BaSrSn₂Se₄ (space group P2/m, No. 10), iodine-for-selenium substitution (next to 1 Ba, 3 Sn and 2 Sr), 1-in-16 replacement by DFT (LDA) (remark: doubtful: it includes the strain energy of another functional's geometry) -> energy of substitution 0.62 eV
Cs₂SnHgBr₆ (space group Fm3̄m, No. 225), neutral interstitial tin, 40-atom host supercell by DFT-r2SCAN -> maximum change in position of a host atom 0.805 Å
Mg₆In₂N (space group Fm3̄m, No. 225), neutral indium monovacancy, 72-atom cell, μi = μi(pure element) by PET-OMAD-S (machine-learned potential) -> E_f 0.87 eV
(112̄0) RbGdO₂ surface (space group R3̄m, No. 166), film thickness 3.5 Å by DFT-r2SCAN -> highest spin magnetic moment among all atomic sites 6.859 μ_B